[r2SCAN+rVV10] hydroxylated α-cristobalite SiO2(101) (single silanols, 4.9 OH/nm²), Cl atom (bonded to Ga; one of 5 alike) of intact adsorbed Ga2Cl6, coverage 0.61 × 10¹⁴ cm⁻² (remark: partly dissociated, with a bond stretched by over 18%): chlorine–gallium bond length = 2.11 Å, z coordinate relative to the highest non-hydrogen atom of the slab without adsorbate = 2.1 Å